According to r2SCAN, a molybdenum substitutional on tungsten (Mo_W) in WNbSe2Te2 [P3m1] (substitution level 1/4) (remark: doubtful) has an electronic density of states near the Fermi level (within about 0.4 eV) of 0.427 states/eV per atom.

At the r2SCAN level, a neutral tungsten vacancy (V_W) in tungsten nitride WN [P6_3mc] (supercell of 36 atoms) shows an electronic density of states near the Fermi level (within about 0.4 eV) of 0.547 states/eV per atom.